DFT results

Crystal, Space group, Method, Remark, Highest Γ-point phonon frequency [1/cm]
V4CrMn3, P4/mmm, SevenNet-0 (machine-learned potential), without LO-TO splitting, 303
Ta2Mo3, R-3m, EAM (force field), without LO-TO splitting, 237
tetragonal NbAu4Ag, No. 123, DFT-PBEsol, without LO-TO splitting, 207
monoclinic Pd8AgZn2, No. 12, PET-OMAD-S (machine-learned potential), without LO-TO splitting, 217